Compound; Symmetry; Method; Result; experimental value
Th6Au3Sn; P6_3mc; r²SCAN; "density 12.23 g cm⁻³; energy of cohesion 5.29 eV/atom"; -
Cs4Ni3Cr3S8; Cmm2; PBE; "density 3.87 g cm⁻³; energy of cohesion 3.77 eV/atom"; -
Co2MnFe2TiO8; C2/m; r2SCAN+U; "density 4.95 g cm⁻³; energy relative to competing phases 41 meV/atom"; -
MnCrO4; P2_1/c; r2SCAN+U; "density 5.05 g cm⁻³; energy relative to competing phases 15 meV/atom"; -
Ba2Sr3Cl9; C2; r2SCAN+rVV10; "density 3.24 g cm⁻³; energy relative to competing phases 58 meV/atom; energy of cohesion 4.39 eV/atom"; -
Li2AgBiO4; C2/c; r²SCAN; "density 6.46 g cm⁻³; energy of cohesion 3.64 eV/atom; electronic density of states at the Fermi level N(EF) 0.04 per eV per atom"; -
SiO2; I-4m2; PBEsol; density 1.58 g cm⁻³; SiO2 (amorphous, fused quartz fiber): density = 2.2 g/cm³
Ba3Ir4Pb4; I-43m; r²SCAN; "density 11.27 g cm⁻³; energy relative to competing phases 155 meV/atom; energy of cohesion 4.48 eV/atom; electronic density of states at the Fermi level N(EF) 0.79 per eV per atom"; -
NaPrMn2O6; I4/mmm; r²SCAN; density 5.85 g cm⁻³; -
Li2MnVF6; R3; r2SCAN+U; "density 3.42 g cm⁻³; energy relative to competing phases 42 meV/atom"; -
Cs2PbSnI6; Fm-3m; r2SCAN+rVV10; "density 4.68 g cm⁻³; energy relative to competing phases 44 meV/atom; energy of cohesion 2.77 eV/atom"; -
PbThF6; P-6m2; r2SCAN+rVV10; "density 8.21 g cm⁻³; energy relative to competing phases 22 meV/atom; energy of cohesion 5.59 eV/atom"; -
C2H7As; Cmc2_1; r2SCAN+D4; "density 1.58 g cm⁻³; energy relative to competing phases 132 meV/atom"; -
TcRh4Ga5; C2/m; r²SCAN; "density 10.50 g cm⁻³; energy relative to competing phases 5 meV/atom; energy of cohesion 4.85 eV/atom; electronic density of states at the Fermi level N(EF) 0.23 per eV per atom"; -
Lu3GaC; Pm-3m; r²SCAN; "density 9.78 g cm⁻³; energy relative to competing phases -80 meV/atom; energy of cohesion 5.33 eV/atom; electronic density of states at the Fermi level N(EF) 0.07 per eV per atom"; -
Cs2RbYF6; Fm-3m; r²SCAN; "density 4.09 g cm⁻³; energy of cohesion 4.72 eV/atom"; -